Computed values

* clean Ru(0001), reaction Ru(acac)3 → C15H20O6Ru* + H* (by C-H scission; Ru(acac)3 = tris(acetylacetonato)ruthenium) at a full inhibitor layer of acetic acid (bound by AcOH → C2H3O2* + ½ H2; 7.6 per nm²), less one molecule per cell,, 1.57 nm² periodic slab model: r2SCAN+rVV10 q_B(reacting Ru, TS) from Bader charge analysis 0.11 e, q_B(reacting C, TS) from Bader charge analysis -0.14 e, q_B(reacting H, TS) from Bader charge analysis 0.03 e